DFT results

With HSE06, we obtain for interstitial F next to interstitial H in monoclinic HfO2 [P21/c] (net spin 0 μB at charge 0 and 1 μB at charge -1) (remark: one charge is never the lowest (negative U); from an extrapolated curve; such barriers missed their lab check, and real ones can be far lower) a height of the crossing point above the initial-state minimum in the configuration coordinate diagram, electron capture at q = 0 of 0.16 eV and a Marcus barrier for electron capture in charge state 0 of 0.17 eV.
With HSE06, we obtain for H in an interstitial position in beta-silicon nitride [P6$_{3}$/m, #176] (total magnetic moment 0 μB for q = +1 and 1 μB for q = 0, metastable configuration at q = 0) (remark: one charge is never the lowest (negative U); from an extrapolated curve; such barriers missed their lab check, and real ones can be far lower) a height of the crossing point above the initial-state minimum in the configuration coordinate diagram, electron capture at q = +1 of 0.12 eV, a Marcus barrier for electron capture in charge state +1 of 0.17 eV and a Marcus barrier for hole capture in charge state 0 of 2.33 eV.